r²SCAN + spin-orbit coupling gives holes in SrCuSF [P4/nmm] a thermoelectric power (TEP) at 900 K with doping of 1e+18 per cubic centimetre of 755 uV/K, a thermoelectric power (TEP) at 900 K with doping of 1e+19 per cubic centimetre of 557 uV/K, a thermoelectric power (TEP) at 900 K with doping of 1e+20 per cubic centimetre of 359 uV/K and a thermoelectric power (TEP) at 900 K with doping of 1e+21 per cubic centimetre of 162 uV/K.

HSE06 + spin-orbit coupling predicts that holes in 2H-SnS2 [P-3m1] has a thermoelectric power (TEP) at 900 K with doping of 1e+21 per cubic centimetre of 274 uV/K.

r²SCAN + spin-orbit coupling predicts that electrons in the conduction band of TaBaF7 [No. 11] (remark: The electrons are so heavy that they may hop rather than move in bands, which the calculation assumes) has a thermoelectric power (TEP) at 900 K with doping of 1e+18 per cubic centimetre of -845 uV/K, a thermoelectric power (TEP) at 900 K with doping of 1e+19 per cubic centimetre of -647 uV/K, a thermoelectric power (TEP) at 900 K with doping of 1e+20 per cubic centimetre of -448 uV/K and a thermoelectric power (TEP) at 900 K with doping of 1e+21 per cubic centimetre of -248 uV/K.

r²SCAN + spin-orbit coupling predicts that holes in MgIn<sub>2</sub>Se<sub>2</sub>S<sub>2</sub> [R-3m] has a thermoelectric power (TEP) at 900 K with doping of 1e+18 per cubic centimetre of 809 uV/K, a thermoelectric power (TEP) at 900 K with doping of 1e+19 per cubic centimetre of 611 uV/K, a thermoelectric power (TEP) at 900 K with doping of 1e+20 per cubic centimetre of 412 uV/K and a thermoelectric power (TEP) at 900 K with doping of 1e+21 per cubic centimetre of 213 uV/K.

r²SCAN + spin-orbit coupling predicts that electrons in HoAgTe2 [P-421m] (remark: The undoped crystal's own electrons and holes change the coefficient by 10 μV/K or more up to 10¹⁸ per cm³ at 900 K, and the second set's often at heavier doping and lower temperature too. Those values hang on the gap, and on giving electrons and holes the same relaxation time. r2SCAN usually makes a gap too narrow. In the DFT code and without spin-orbit coupling, HSE06 gives these bands a gap of 1.42 eV) has a thermoelectric power (TEP) at 900 K with doping of 1e+18 per cubic centimetre of -628 uV/K, a thermoelectric power (TEP) at 900 K with doping of 1e+19 per cubic centimetre of -474 uV/K, a thermoelectric power (TEP) at 900 K with doping of 1e+20 per cubic centimetre of -284 uV/K and a thermoelectric power (TEP) at 900 K with doping of 1e+21 per cubic centimetre of -130 uV/K.

r²SCAN + spin-orbit coupling predicts that electrons in Ag2SiF6 [C2/m] has a thermoelectric power (TEP) at 900 K with doping of 1e+18 per cubic centimetre of -562 uV/K, a thermoelectric power (TEP) at 900 K with doping of 1e+19 per cubic centimetre of -365 uV/K and a thermoelectric power (TEP) at 900 K with doping of 1e+20 per cubic centimetre of -179 uV/K.

HSE06 + spin-orbit coupling gives holes in TeSe2 [R-3m] a thermoelectric power (TEP) at 900 K with doping of 1e+18 per cubic centimetre of -53 uV/K, a thermoelectric power (TEP) at 900 K with doping of 1e+19 per cubic centimetre of 88 uV/K, a thermoelectric power (TEP) at 900 K with doping of 1e+20 per cubic centimetre of 279 uV/K and a thermoelectric power (TEP) at 900 K with doping of 1e+21 per cubic centimetre of 117 uV/K.

HSE06 + spin-orbit coupling gives holes in rock-salt strontium monoxide a thermoelectric power (TEP) at 900 K with doping of 1e+18 per cubic centimetre of 906 uV/K, a thermoelectric power (TEP) at 900 K with doping of 1e+19 per cubic centimetre of 708 uV/K, a thermoelectric power (TEP) at 900 K with doping of 1e+20 per cubic centimetre of 510 uV/K and a thermoelectric power (TEP) at 900 K with doping of 1e+21 per cubic centimetre of 316 uV/K.

r²SCAN + spin-orbit coupling predicts that holes in cadmium hexacyanoruthenate(II) (Cd<sub>2</sub>Ru(CN)<sub>6</sub>) [P-31m] has a thermoelectric power (TEP) at 900 K with doping of 1e+18 per cubic centimetre of 802 uV/K, a thermoelectric power (TEP) at 900 K with doping of 1e+19 per cubic centimetre of 603 uV/K, a thermoelectric power (TEP) at 900 K with doping of 1e+20 per cubic centimetre of 406 uV/K and a thermoelectric power (TEP) at 900 K with doping of 1e+21 per cubic centimetre of 215 uV/K.

r²SCAN + spin-orbit coupling predicts that holes in PdSb<sub>2</sub>S<sub>4</sub> [P2<sub>1</sub>/c] (remark: The undoped crystal's own electrons and holes change the coefficient by 10 μV/K or more up to 10¹⁹ per cm³ at 900 K, and the second set's often at heavier doping and lower temperature too. Those values hang on the gap, and on giving electrons and holes the same relaxation time. r2SCAN usually makes a gap too narrow. HSE06 gives these bands a gap of 1.40 eV) has a thermoelectric power (TEP) at 900 K with doping of 1e+18 per cubic centimetre of 264 uV/K, a thermoelectric power (TEP) at 900 K with doping of 1e+19 per cubic centimetre of 382 uV/K, a thermoelectric power (TEP) at 900 K with doping of 1e+20 per cubic centimetre of 207 uV/K and a thermoelectric power (TEP) at 900 K with doping of 1e+21 per cubic centimetre of 73 uV/K.

r²SCAN + spin-orbit coupling gives electrons in the conduction band of bismuth sesquioxide (Bi<sub>2</sub>O<sub>3</sub>) [Pbcn] a thermoelectric power (TEP) at 900 K with doping of 1e+18 per cubic centimetre of -585 uV/K, a thermoelectric power (TEP) at 900 K with doping of 1e+19 per cubic centimetre of -388 uV/K, a thermoelectric power (TEP) at 900 K with doping of 1e+20 per cubic centimetre of -199 uV/K and a thermoelectric power (TEP) at 900 K with doping of 1e+21 per cubic centimetre of -63 uV/K.

HSE06 + spin-orbit coupling gives holes in Sr<sub>2</sub>CaP<sub>4</sub> [Fdd2] a thermoelectric power (TEP) at 900 K with doping of 1e+18 per cubic centimetre of 756 uV/K, a thermoelectric power (TEP) at 900 K with doping of 1e+19 per cubic centimetre of 562 uV/K, a thermoelectric power (TEP) at 900 K with doping of 1e+20 per cubic centimetre of 364 uV/K and a thermoelectric power (TEP) at 900 K with doping of 1e+21 per cubic centimetre of 166 uV/K.